DFT results

We ran transition-state theory on PBEsol with r2SCAN+rVV10's prefactor on a single Ir adatom at an A step (with a square microfacet) of Re(0001) (remark: the same calculation in r2SCAN+rVV10 missed its lab check on barriers; the prefactor is assumed, and may be tenfold off) and found that its rate constant k(25 °C) per path for descent of the step by the exchange mechanism is 4.7 s⁻¹, its rate constant k(100 °C) per path for descent of the step by the exchange mechanism is 1100 s⁻¹, its rate constant k(250 °C) per path for descent of the step by the exchange mechanism is 530000 s⁻¹ and its rate constant k(400 °C) per path for descent of the step by the exchange mechanism is 1.7e+07 s⁻¹.
We ran transition-state theory on r2SCAN+rVV10 on a single Mg adatom at an A step (with a square microfacet) of Ag(111) (remark: this method missed its lab check on barriers; the prefactor is assumed, and may be tenfold off) and found that its rate constant k(25 °C) per path for descent of the step by the exchange mechanism is 3.2e+07 s⁻¹, its rate constant k(100 °C) per path for descent of the step by the exchange mechanism is 3e+08 s⁻¹, its rate constant k(250 °C) per path for descent of the step by the exchange mechanism is 3.8e+09 s⁻¹ and its rate constant k(400 °C) per path for descent of the step by the exchange mechanism is 1.5e+10 s⁻¹.
When a single Rh adatom at an A step (with a square microfacet) of Au(111) is calculated with transition-state theory on PBEsol with r2SCAN+rVV10's prefactor (remark: the same calculation in r2SCAN+rVV10 missed its lab check on barriers; the adatom is metastable, as it's lower once it enters or rearranges the surface; the prefactor is assumed, and may be tenfold off; only a scale, as the barrier is under 3 kT), the rate constant k(25 °C) per path for descent of the step by the exchange mechanism is 4.7e+11 s⁻¹, the rate constant k(100 °C) per path for descent of the step by the exchange mechanism is 6.2e+11 s⁻¹, the rate constant k(250 °C) per path for descent of the step by the exchange mechanism is 8.5e+11 s⁻¹ and the rate constant k(400 °C) per path for descent of the step by the exchange mechanism is 1e+12 s⁻¹.
When a single Cr adatom at an A step (with a square microfacet) of Co(0001) is calculated with transition-state theory on RPBE (remark: the same calculation in r2SCAN+rVV10 missed its lab check on barriers; functionals disagree on its spin; the prefactor is assumed, and may be tenfold off), the rate constant k(25 °C) per path for descent of the step by the exchange mechanism is 17000 s⁻¹, the rate constant k(100 °C) per path for descent of the step by the exchange mechanism is 720000 s⁻¹, the rate constant k(250 °C) per path for descent of the step by the exchange mechanism is 5e+07 s⁻¹ and the rate constant k(400 °C) per path for descent of the step by the exchange mechanism is 5.3e+08 s⁻¹.
We ran transition-state theory on r2SCAN+rVV10 on an Al monomer at a close-packed step on Ir(100) (remark: this method missed its lab check on barriers; the prefactor is assumed, and may be tenfold off) and found that its rate constant k(25 °C) per path for descent of the step by the exchange mechanism is 8e-16 s⁻¹, its rate constant k(100 °C) per path for descent of the step by the exchange mechanism is 3.4e-10 s⁻¹, its rate constant k(250 °C) per path for descent of the step by the exchange mechanism is 0.00088 s⁻¹ and its rate constant k(400 °C) per path for descent of the step by the exchange mechanism is 3.2 s⁻¹.
We ran transition-state theory on r2SCAN+rVV10 with PBEsol's prefactor on an isolated Ag atom adsorbed at the B-type ledge of Pd(111) (triangular microfacet geometry) (remark: this method missed its lab check on barriers; the slab's magnetism may be an artefact; the prefactor is assumed, and may be tenfold off) and found that its rate constant k(25 °C) per path for descent of the step by the exchange mechanism is 180000 s⁻¹, its rate constant k(100 °C) per path for descent of the step by the exchange mechanism is 4.3e+06 s⁻¹, its rate constant k(250 °C) per path for descent of the step by the exchange mechanism is 1.6e+08 s⁻¹ and its rate constant k(400 °C) per path for descent of the step by the exchange mechanism is 1.2e+09 s⁻¹.